## NH₃ binding to [Bi(NH₃)₂(H₂O)₆]³⁺ in water (giving [Bi(NH₃)₃(H₂O)₅]³⁺ + H₂O)
PBE0-D3(BJ)/SMD//B3LYP-D4 with no outer waters results
remark: the same calculation in ωB97M-V/SMD missed its lab check; the method's mean absolute error on like measurements is 10.0 log units
log10 K_assoc at T = 25 °C: 4.9

## perovskite CaTiO3 with 1 Bi for Ca and 1 Li for Ca in 8 formula units, lowest arrangement found, stress-free, space group Pm, pseudocubic axes a ≤ b ≤ c, single domain at 0 K and fixed strain
DFT (LDA) results
remark: the same calculation in r2SCAN+rVV10 missed its lab check; the perovskite cell's tilts and polarity may come from its cation order; the cell is polar, so this may be a frozen ferroelectric's response; r2SCAN+rVV10 overestimates undoped CaTiO3's permittivity
Tr(ε_static)/3: 104
total (electronic + ionic) dielectric constant along a: 122
static relative permittivity along the b axis: 131
static dielectric constant along c: 57.0

## Ir–ring bond cleavage in Ir(cyclo[CCHCHCHCH])(CH₂CHCHCH₂)* on Ir(111) to give adsorbed Ir(CH₂CHCHCH₂) and adsorbed cyclo[CCHCHCHCH]
harmonic transition-state theory on r²SCAN+rVV10//rev-vdW-DF2 results
remark: the same calculation in rev-vdW-DF2 missed its lab check on barriers; an adsorbate's ring lies on the surface, and has nearly left its metal; the saddle has no imaginary mode on a rigid slab
decadic logarithm of the forward rate coefficient in s⁻¹ at 200 °C: -0.5
decadic logarithm of the forward rate coefficient in s⁻¹ at 300 °C: 1.9
decadic logarithm of the forward rate coefficient in s⁻¹ at 400 °C: 3.7

## cubic indium(III) oxide, In-site Ga paired with O-site N (Ga_{In}–N_{O}), charge 0, spin 1/2, on the In site with 6 O at a mean 2.19 Å, about C1 symmetry, nucleus: In with 5 O at 2.10 to 2.22 Å and 1 N at 2.49 Å, 2.49 Å from the atom with the most spin
DFT-HSE06 results
remark: the isotropic part lacks core polarization
A_iso(¹¹⁵In): -198 MHz
b(¹¹⁵In) (A∥ = a + 2b): 13.4 MHz